the gas-phase dissociative electron attachment e⁻ + WOCl4(OH2) → WOCl3(OH2)⁻ + Cl by ωB97M-V//ωB97X-D3(BJ) (remark: not checked against measurements; far from the other functionals; a ground state's spin is unsure) → thermochemical threshold energy at 0 K 0.47 eV
LuNiGe3 (Cmmm), r2SCAN-relaxed structure, c < a < b by PBEsol + Boltzmann transport with a constant mean free path (remark: not checked against measurements) → transverse orbital magnetoresistance Δρ/ρ (averaged over three axes, with field times mean free path at 100 T nm) 2.6 %, transverse orbital magnetoresistance Δρ/ρ (averaged over three axes, with field times mean free path at 1000 T nm) 66 %, longitudinal orbital magnetoresistance Δρ/ρ (averaged over three axes, with field times mean free path at 100 T nm) 0.90 %, longitudinal orbital magnetoresistance Δρ/ρ (averaged over three axes, with field times mean free path at 1000 T nm) 16 %